DFT results

LDA run on NbWTe4, ultrathin sheet (remark: doubtful: it includes the strain energy of another functional's geometry) finished: enthalpy of mixing from the two-dimensional end members WTe2 and NbTe2 of the same structure type = 6.802 meV/atom